Calculated properties

compound	symmetry	theory	energy of formation [eV per atom]
Al3As2N	P3m1, trigonal	DFT (r2SCAN)	-0.6